Simulation summary

| Crystal | Case | Theory | Remark | log₁₀ of the desorption rate coefficient in s⁻¹ at 200 °C | log₁₀ of the desorption rate coefficient in s⁻¹ at 300 °C | log₁₀ of the desorption rate coefficient in s⁻¹ at 400 °C |
|---|---|---|---|---|---|---|
| CH3C(CH2)OH adsorbed on Al/Rh-terminated RhAl(110) | - | detailed balance with unit sticking on r2SCAN+rVV10//rev-vdW-DF2 | the same calculation in rev-vdW-DF2 missed its lab check on binding energies | 4.6 | 6.9 | 8.5 |
| Al(dmap)I2 adsorbed on Al-terminated θ-CuAl2(001) | dmap: 1-dimethylamino-2-propoxide | detailed balance with unit sticking on optB88-vdW//rev-vdW-DF2 | the same calculation in rev-vdW-DF2 missed its lab check on binding energies; some starts fell apart, so it may be short-lived | -5.0 | -1.0 | 1.8 |
| Ru(cod)(CO)3 adsorbed on Ru(0001) | cod: 1,5-cyclooctadiene | detailed balance with unit sticking on RPBE//rev-vdW-DF2 | the same calculation in rev-vdW-DF2 missed its lab check on binding energies; a ligand is bound by another atom than usual | 6.3 | 8.8 | 10.5 |
| SiHF3 adsorbed on Rh(111) | - | detailed balance with unit sticking on rev-vdW-DF2 | this method missed its lab check on binding energies; some starts fell apart, so it may be short-lived | 13.3 | 13.5 | 13.6 |
| cyclo[C(CHCH3)CHCHCHCH] adsorbed on Ni-terminated δ-Ni2Si(100) (axes b < a < c) | - | detailed balance with unit sticking on optB88-vdW//rev-vdW-DF2 | the same calculation in rev-vdW-DF2 missed its lab check on binding energies | -8.4 | -3.7 | -0.4 |
| MoOBr adsorbed on Si-terminated Mo3Si(110) | - | detailed balance with unit sticking on optB88-vdW//rev-vdW-DF2 | the same calculation in rev-vdW-DF2 missed its lab check on binding energies | -35.5 | -26.1 | -19.5 |
| Si2Cl6 adsorbed on Si-terminated C49-TiSi2(021) (axes a < c < b) | - | detailed balance with unit sticking on optB88-vdW//rev-vdW-DF2 | the same calculation in rev-vdW-DF2 missed its lab check on binding energies | 10.9 | 11.9 | 12.5 |
| surface-bound CH3CHNCH3 on aluminum-terminated RuAl(100) | - | detailed balance with unit sticking on rev-vdW-DF2 | this method missed its lab check on binding energies | 3.4 | 5.9 | 7.7 |
| NCCHO adsorbed on Cu(111) | - | detailed balance with unit sticking on r2SCAN+rVV10//rev-vdW-DF2 | the same calculation in rev-vdW-DF2 missed its lab check on binding energies | 5.5 | 7.5 | 8.8 |
| SiF3N(CH3)2 on Si-terminated RhSi(011) (MnP prototype, axes b < a < c) | - | detailed balance with unit sticking on rev-vdW-DF2 | this method missed its lab check on binding energies | 9.5 | 10.9 | 11.9 |
| AlF3 adsorbed on Al-terminated γ-TiAl(110) | - | detailed balance with unit sticking on RPBE//rev-vdW-DF2 | the same calculation in rev-vdW-DF2 missed its lab check on binding energies | -0.2 | 2.7 | 4.7 |
| W(110) with adsorbed WCl4 | - | detailed balance with unit sticking on optB88-vdW//rev-vdW-DF2 | the same calculation in rev-vdW-DF2 missed its lab check on binding energies | -36.9 | -27.3 | -20.5 |